Computed values

- CuNiCoMo (I4̄m2): PBE average volume per atom 12 Å³/atom
- InAlAsSb (R3m): PBE+D3(BJ) (remark: doubtful: it includes the strain energy of another functional's geometry) ΔE_f -0.1 eV per atom